Computed values

r2SCAN predicts that SrPt₂P₂ (space group I4/mmm, no. 139) has a density of 10.00 g/cm³, an energy above competing phases of 248 meV/atom, a cohesive energy of 4.79 eV/atom and a states at Fermi level of 0.36 per eV per atom.
r2SCAN+rVV10 gives BaIn₄Sn₄ (space group I4/mmm, no. 139) a calculated band gap of 0.00 eV.
r2SCAN gives Cs₄Na₃Ac₇O₁₄ (space group R3̄m, no. 166) a calculated band gap of 3.35 eV.
r2SCAN+rVV10 predicts that Au₂Se (space group P4/nmm, no. 129) has a volume of 24.0 Å³/atom.
PBEsol gives MoGaB (space group I4₁/amd, no. 141) a mean linear thermal expansion at 300 K in the full quasi-harmonic approximation by PBEsol of 8.5 10⁻⁶/K and a share of the other modes' expansion at 300 K that stiffening modes cancel, by PBEsol of 0.0 %.
r2SCAN gives Ruddlesden-Popper SrLa₂Al₂O₇ a lattice thermal conductivity in its best direction at 300 K by the Boltzmann equation in r2SCAN of 9.22 W/(m K), a free path beyond which half of the heat is carried at 300 K by the Boltzmann equation in r2SCAN of 19.7 nm, a mean lattice thermal conductivity with one isotope of each element at 300 K by the Boltzmann equation in r2SCAN of 8.38 W/(m K) and a share of the heat-carrying phonons' scattering that is by four-phonon collisions at 300 K by the Boltzmann equation in r2SCAN of 13 %.
r2SCAN gives LaLu2Ag (space group P4/mmm) a density of 8.82 g/cm³, a cohesive energy of 3.96 eV/atom and a states at Fermi level of 1.104 per eV per atom.
In the lab, K2Se3 (Cmc21) shows a density of 3.31 g/cm³ (directly measured, not X-ray density). r2SCAN+rVV10 gives K₂Se₃ (potassium triselenide) (space group Cmc2₁, no. 36) a density of 3.50 g/cm³, an energy above competing phases of -40 meV/atom and a cohesive energy of 2.95 eV/atom.
r2SCAN predicts that double perovskite LiLa₂SbO₆ has an electronic permittivity by r2SCAN of 4.14.
a learned potential, harmonic, on a structure that the potential relaxed and DFT didn't predicts that KTa3O5F6 (space group P-6) has a lowest optical phonon at Γ (negative if imaginary) by a learned potential of -68 cm⁻¹, a highest phonon at Γ without the LO shift by a learned potential of 967 cm⁻¹, a lowest phonon among the waves that double the cell (negative if imaginary) by a learned potential of -67 cm⁻¹, a most imaginary phonon (negative, or 0 if there is none) by a learned potential of -68 cm⁻¹ and a top of the phonon spectrum by a learned potential of 990 cm⁻¹.
linear response in r2SCAN predicts that NaLuRhH₆ (space group F4̄3m, no. 216) has an electron-phonon coupling λ of 0.40.
r2SCAN+rVV10 gives NaTaO3 (space group R3m) (remark: without LO-TO splitting) a highest zone-center phonon of 616 cm-1.